Formula & Space group & Case & Method & Energy difference ΔE with respect to the unstrained lattice [meV per atom] & Uniaxial stress (+ tensile, − compressive) [GPa] \\
\hline
Nb3MoRu2 & P4/mmm & +0.75% uniaxial strain along [001] & MS0 & 0.678 & 2.268 \\